monoclinic HfO2 (P21/c), Li on Hf's site, charge -3 by r²SCAN (remark: rough, as an atom is too loosely held to be harmonic) -> k$_{stretch}$(Li–O) for the 7th nearest O -0.9 eV/Å²